With optB88-vdW//rev-vdW-DF2, we obtain for the transfer of one bromine atom from adsorbed MoOBr4 to the Mo/N-terminated β-Mo2N(001) surface to leave adsorbed MoOBr3 (remark: the same calculation in rev-vdW-DF2 missed its lab check) an activation barrier from the adsorbed reactant of 0.01 eV and an energy of the transition state relative to the gas-phase reactant of -6.46 eV.
With optB88-vdW//rev-vdW-DF2, we obtain for the reaction Sc(cyclo[CCHCHCHCH])* → Sc* + cyclo[CCHCHCHCH]* on Al/Sc-terminated Al3Sc(111) (remark: the same calculation in rev-vdW-DF2 missed its lab check; the saddle has no imaginary mode on a rigid slab; the program warned about an electronic state; a much lower path may exist; DFT didn't follow the whole path) an activation barrier from the adsorbed reactant of 1.75 eV.
Calculations on the elementary step cyclo[CH2CH2CH2CHCH]* → cyclo[CH2CH2CHCHCH]* + H* over Si-terminated IrSi(011) (lattice parameters b < a < c) with rev-vdW-DF2 (remark: this method missed its lab check) yield an activation barrier from the adsorbed reactant of 0.70 eV and an energy of the transition state relative to the gas-phase reactant of -0.53 eV.
Calculations on CCHCHCH(C)O* dissociation into CHCHC* and CCHO* on Ir(211) with RPBE//rev-vdW-DF2 yield an activation barrier from the adsorbed reactant of 0.67 eV.
With RPBE//rev-vdW-DF2, we obtain for the decomposition of H2O* to OH* and H* on the Sc/Si-terminated (010) surface of ScSi indexed with c < a < b an activation barrier from the adsorbed reactant of 0.64 eV and an energy of the transition state relative to the gas-phase reactant of 0.13 eV.
With r2SCAN+rVV10//rev-vdW-DF2, we obtain for the surface reaction CH3C(CH2)N_ads → CH3C(CH)N_ads + H_ads on single-crystal W(110) (remark: the same calculation in rev-vdW-DF2 missed its lab check) an activation barrier from the adsorbed reactant of 0.35 eV.
With RPBE//rev-vdW-DF2, we obtain for CH3Cl(a) → CH3(a) + Cl(a) on the Si-terminated (111) face of CoSi2 (remark: the reactant is unbound in this method, so this means little) an activation barrier from the adsorbed reactant of 1.25 eV.
Calculations on the reaction Al(CH3)3I* → Al(CH3)3* + I* on Al-terminated Al3Ta(110) with optB88-vdW//rev-vdW-DF2 (remark: the same calculation in rev-vdW-DF2 missed its lab check; only an estimate, as no saddle converged) yield an activation barrier from the adsorbed reactant of 0.22 eV.
With RPBE//rev-vdW-DF2, we obtain for the reaction Al(CH3CH(CH3)O)(N(CH3)2)2* → Al(CH3CH(CH3)O)(N(CH3)2)* + N(CH3)2* on Al-terminated Al3Ti(110) an activation barrier from the adsorbed reactant of 0.56 eV and an energy of the transition state relative to the gas-phase reactant of -0.54 eV.
Calculations on the surface reaction CCCCC_ads → CCCC_ads + C_ads at the Al/Co-terminated (110) surface of CoAl with optB88-vdW//rev-vdW-DF2 (remark: the same calculation in rev-vdW-DF2 missed its lab check) yield an activation barrier from the adsorbed reactant of 1.47 eV.
With rev-vdW-DF2, we obtain for the reaction iPr-dad* → 2 CH3CH(CH3)NCH* on Ni(111) (iPr-dad: 1,4-diisopropyl-1,4-diazabutadiene) (remark: this method missed its lab check) an activation barrier from the adsorbed reactant of 0.45 eV and an energy of the transition state relative to the gas-phase reactant of -2.21 eV.
Calculations on the reaction SiFN(CH3)2* → SiN(CH3)2* + F* on Ru/Si-terminated CsCl-type RuSi(110) with RPBE//rev-vdW-DF2 yield an activation barrier from the adsorbed reactant of 0.62 eV.
With RPBE//rev-vdW-DF2, we obtain for the reaction Zr(N(CH3)2)* → Zr(CH3NCH2)* + H* on Si-terminated ZrSi2(021) (axes c < a < b) (remark: the barrier may be too low, as DFT didn't follow the whole path) an activation barrier from the adsorbed reactant of 1.13 eV.
With RPBE//rev-vdW-DF2, we obtain for RuO4* → RuO3* + O* on Ru(0001) precovered with 5.9 NH/nm² (A = 1.02 nm²) (remark: an adsorbed state may be short-lived) an activation barrier from the adsorbed reactant of 0.03 eV.
With optB88-vdW//rev-vdW-DF2, we obtain for the surface reaction CH4_ads → CH3_ads + H_ads on single-crystal Cu(111) (remark: the same calculation in rev-vdW-DF2 missed its lab check) an activation barrier from the adsorbed reactant of 1.61 eV and an energy of the transition state relative to the gas-phase reactant of 1.45 eV.
Calculations on CH3CH(CH3)CH(CH3)CH3(a) → CH3CH(CH3)C(CH3)CH3(a) + H(a) on the Al-terminated (100) face of RuAl with optB88-vdW//rev-vdW-DF2 (remark: the same calculation in rev-vdW-DF2 missed its lab check) yield an activation barrier from the adsorbed reactant of 1.80 eV and an energy of the transition state relative to the gas-phase reactant of 1.19 eV.
With r2SCAN+rVV10//rev-vdW-DF2, we obtain for the reaction TiCpNCl* → TiCpCl* + N* on N/Ti-terminated TiN(100) (remark: the same calculation in rev-vdW-DF2 missed its lab check) an activation barrier from the adsorbed reactant of 2.71 eV.
Calculations on the dissociation of adsorbed CH2NH2 into adsorbed CHNH2 and adsorbed H on the Si-terminated (021) surface of C49-TiSi2 (indexed with a < c < b) with r2SCAN+rVV10//rev-vdW-DF2 (remark: the same calculation in rev-vdW-DF2 missed its lab check) yield an activation barrier from the adsorbed reactant of 1.46 eV.
With rev-vdW-DF2, we obtain for TaF4(a) → TaF3(a) + F(a) on the Si-terminated (10-12) face of TaSi2 (remark: this method missed its lab check; the barrier may be far too high, as the path may not begin at the reactant's lowest pose) an activation barrier from the adsorbed reactant of 0.71 eV.
With rev-vdW-DF2, we obtain for SiHI_ad → SiH_ad + I_ad on RhSi(011) (MnP-type, Si-terminated, axes b < a < c) (remark: this method missed its lab check) an activation barrier from the adsorbed reactant of 0.28 eV.
With optB88-vdW//rev-vdW-DF2, we obtain for the reaction N2H4* → NH2NH* + H* on Mo(110) precovered with 1.7 (CH3)3CN per nm² (1.75 nm² cell) (remark: the same calculation in rev-vdW-DF2 missed its lab check on clean surfaces' barriers) an activation barrier from the adsorbed reactant of 0.57 eV and a reverse activation barrier from the separately adsorbed products of 1.91 eV.
Calculations on the reaction Rh(acac)(CO)2* → Rh(CO)2* + acac* on Rh(111) precovered with 5.1 H per nm² (1.57 nm² cell, acac: acetylacetonate) with r2SCAN+rVV10//rev-vdW-DF2 (remark: the same calculation in rev-vdW-DF2 missed its lab check on clean surfaces' barriers; DFT didn't follow the whole path; the slab's lower magnetic state isn't used) yield an activation barrier from the adsorbed reactant of 1.02 eV, an energy of the transition state relative to the gas-phase reactant of -2.80 eV and an energy of the transition state less that on the clean surface, both relative to the gas of 0.20 eV.
Calculations on the surface reaction CH2NH_ads → CHNH_ads + H_ads on CoSi(100), Co/Si termination with rev-vdW-DF2 (remark: this method missed its lab check) yield an activation barrier from the adsorbed reactant of 0.80 eV and an energy of the transition state relative to the gas-phase reactant of -1.19 eV.
With rev-vdW-DF2, we obtain for the reaction Al(CH3CH(CH2)CH3)I* → Al(CH3CH(CH2)CH3)* + I* on Al-terminated γ-TiAl(110) (remark: this method missed its lab check) an activation barrier from the adsorbed reactant of 0.04 eV.
With rev-vdW-DF2, we obtain for the dissociation of Al(N(CH3)2)2(Me-amd)* into Al(N(CH3)2)(Me-amd)* and N(CH3)2* on Al/Ir-terminated IrAl(110) (Me-amd: N,N'-dimethylacetamidinate) (remark: this method missed its lab check) an activation barrier from the adsorbed reactant of 0.96 eV and an energy of the transition state relative to the gas-phase reactant of -1.88 eV.
Calculations on the reaction AlCpI2* → AlI2* + (Cp)* on Al/Rh-terminated RhAl(110) with r2SCAN+rVV10//rev-vdW-DF2 (remark: the same calculation in rev-vdW-DF2 missed its lab check; close to its periodic image, so may depend on the cell's size; the barrier may be far too high, as the path may not begin at the reactant's lowest pose; only an estimate, as no saddle converged) yield an activation barrier from the adsorbed reactant of 1.49 eV and an energy of the transition state relative to the gas-phase reactant of -2.01 eV.
With rev-vdW-DF2, we obtain for the reaction Si2H6* → SiH3SiH2* + H* on Mo/Si-terminated tetragonal MoSi2(110) (remark: this method missed its lab check; an adsorbate has partly split; it probably has a faster way to split) an activation barrier from the adsorbed reactant of 0.83 eV.
Calculations on the reaction cyclo[C(CH2CH3)(SiH)CHCHCHCH]* → (EtCp)* + SiH* on Ni/Si-terminated NiSi(010) (axes b < a < c) with rev-vdW-DF2 (remark: this method missed its lab check) yield an activation barrier from the adsorbed reactant of 0.72 eV.
Calculations on the reaction Al(C2H5)3* → Al(C2H5)2* + C2H5* on Al/Ni-terminated NiAl(110) precovered with 2.1 CH2CHCH2 per nm² (A = 0.94 nm²) with rev-vdW-DF2 (remark: this method missed its lab check on clean surfaces' barriers; only an estimate, as no saddle converged) yield an activation barrier from the adsorbed reactant of 0.25 eV, an energy of the transition state relative to the gas-phase reactant of -0.84 eV and an energy of the transition state less that on the clean surface, both relative to the gas of 0.15 eV.
Calculations on the reaction TaCp(NH)(CO)2* → TaCp(NH)(CO)* + CO* on N-terminated ε-TaN(10-11) with RPBE//rev-vdW-DF2 yield an activation barrier from the adsorbed reactant of 0.36 eV.
With rev-vdW-DF2, we obtain for the reaction Ti(cyclo[CCHCHCHCH])(N(CH3)2)3* → Ti(N(CH3)2)3* + cyclo[CCHCHCHCH]* on Si-terminated TiSi(210) (axes b < c < a) (remark: this method missed its lab check) an activation barrier from the adsorbed reactant of 0.95 eV.
Calculations on the reaction AlHCl* → AlCl* + H* on Al-terminated θ-CuAl2(001) with RPBE//rev-vdW-DF2 yield an activation barrier from the adsorbed reactant of 0.59 eV.